Simulation summary

Task: estimate the r²SCAN+rVV10 result for a (001) slab of Hf0.5Zr0.5O2 in the monoclinic P21/c phase between shorted Pt(110) capacitor plates (8 cation planes thick, ordered alloy, clamped to the polar phase's lattice, twofold axis a along the polar phase's long axis, fcc Pt strained to fit the film, abrupt single-domain model) (remark: not checked against measurements; the electrode is strained by up to 5.7%; an electrode reconstructed).
Answer: absolute value of the out-of-plane field E_z in the film 0.0 MV/cm

Q: What does HSE06-D3(BJ)//r²SCAN+rVV10 give for the reaction Ga(HCOO)* + Cl* + HCOOH(g) → Ga(HCOO)2* + HCl(g) at a top Ga atom (originally bonded to 3 N and 2 Cl) on GaN(0001), with three Cl for every four top Ga atoms (1.05 nm² cell) (remark: not checked against measurements; a state may be metastable; the polar slab has an unscreened field)?
A: The ΔE of ligand uptake is 3.38 eV.

Task: estimate the G0W0@ωB97X-D3(BJ)//ωB97X-D3(BJ) result for gaseous As(SiH3)2 (name: bis(silyl)arsenic) (remark: not checked against measurements).
Answer: ionisation energy of occupied level 7, counted from the highest, degenerate levels grouped 13.1 eV, ionisation energy of occupied level 8, counted from the highest, degenerate levels grouped 16.5 eV, ionisation energy of occupied level 9, counted from the highest, degenerate levels grouped 16.9 eV, ionisation energy of occupied level 10, counted from the highest, degenerate levels grouped 17.8 eV, ionisation energy of occupied level 11, counted from the highest, degenerate levels grouped 19.7 eV and ionisation energy of occupied level 12, counted from the highest, degenerate levels grouped 20.2 eV

Q: What does DFT-r2SCAN give for F_i at the B20-CoSi(001)/Ru(0001) commensurate interface (solute coverage 1 atom per 0.96 nm², 5:15 coincidence cell, 11.6° rotation, Ru strained 2.5% and -1.4%) (remark: not checked against measurements; an idealized interface, with no sites tried inside the Ru; r2SCAN probably overstates its magnetism; may not be fully relaxed; the host has moments that may be an artifact; the interface was relaxed in a higher electronic state; the conductor would break within itself first)?
A: The free-surface segregation energy from an interstitial site in bulk CoSi (negative if bound) (solute on the Ru fracture surface) is -5.79 eV.

Q: What does ωB97X-D3(BJ) give for the insertion reaction CoCl2 + SiF2 → Co(SiClF2)Cl in the gas phase (remark: a ground state's spin is unsure)?
A: The Hirshfeld charge on Co in the product is 0.48 e and the Hirshfeld charge on Si in the product is 0.33 e.

Task: estimate the LC-ωPBE-D3(BJ)/SMD//B3LYP-D4 result for Ti silicate Ti-O scission by HF with H3O⁺ (aqueous, cluster model TiF3-OSi(OH)3) (via initial addition of the incoming ligand to the metal, 1 M etchant as a preformed complex, 3 added explicit waters) (remark: this method missed its lab check; includes the metal's uptake of water; the metal may hold too few waters; forms with a further bridge, which can be much lower, were left out).
Answer: G_rel of the product complex (25 °C, reference: infinitely separated reactants) -25.9 kJ mol⁻¹

Task: estimate the DFT-r2SCAN result for an O atom (bonded to 3 Ga; 3.05 Å from the defect) at an O vacancy (charge 0; the missing O was bonded to 3 Ga; nearest metals Ga at 1.7 Å, Ga at 2.2 Å, Ga at 2.2 Å, Ga at 3.4 Å and Ga at 3.5 Å) in a-InGaO (In:Ga = 1:5) (remark: not checked against measurements; a learned potential made the glass; includes a lasting rearrangement of the glass; with the core hole its sign may differ).
Answer: initial-state O 1s core-level binding energy shift relative to the O average in the defect-free film -0.30 eV and O 1s BE shift (initial state only, same atom, defective minus pristine) -0.18 eV

Q: What does rev-vdW-DF2 give for HN(CH3)2* on Al-terminated Ni2Al3(10-11) (remark: this method missed its lab check on binding energies)?
A: The harmonic free energy of adsorption at 10 Pa and 200 °C is -0.04 eV, the harmonic free energy of adsorption at 10 Pa and 300 °C is 0.22 eV and the harmonic free energy of adsorption at 10 Pa and 400 °C is 0.47 eV.

Task: estimate the PBEsol ΔSCF on r²SCAN geometries result for the (Na_{Zn}–In_{Zn}) defect complex in ZnO (charge 0, atom: O with 2 Zn at 1.95 Å, 1 In at 2.02 Å and 1 Na at 2.21 Å, 2.0 Å from the defect) (remark: such values missed their lab check).
Answer: ΔE_B(O 1s) relative to the perfect crystal -0.17 eV

Task: estimate the r²SCAN+rVV10 result for the reaction SiH2Cl2(g) → SiH2Cl* + Cl* (dissociative adsorption; SiH2Cl goes to the N atom and Cl to the Al atom) at two bonded surface atoms (bare Al and bare N) on clean (10-10) AlN (simulation box cross-sectional area: 1.23 nm2) (remark: the path is probably at a poor site).
Answer: new Si-N bond length in the product 1.72 Å and new Cl-Al bond length in the product 2.15 Å

Q: What does DFT-r2SCAN give for Sc migration by the vacancy mechanism in zinc-blende GaAs (F-43m) (path: the lowest for long-range travel, on Ga's site, paired with a vacancy of Ga, charge -3) (remark: a rival form or path lies close; this method missed its lab check)?
A: The lowest principal value of the elastic dipole difference, saddle point minus orientation-averaged ground state (positive = expansive) is -5.2 eV, the intermediate principal value of the saddle-point elastic dipole tensor relative to the orientation-averaged ground state (positive = expansive) is 0.7 eV and the largest principal value of the saddle-point elastic dipole tensor relative to the orientationally averaged ground-state dipole tensor (positive for lattice expansion) is 3.9 eV.

Q: What does DFT-HSE06 give for Mo on Al's site in alpha-Al2O3 (R-3c) (charge +1, spin 1, about C1 symmetry, nucleus: Al with 6 O at 1.85 to 1.97 Å, 3.29 Å from the atom with the most spin) (remark: the isotropic part lacks core polarization)?
A: The isotropic hyperfine parameter a for ²⁷Al is 7.63 MHz and the ²⁷Al anisotropic hyperfine constant b (A∥ = a + 2b) is 0.88 MHz.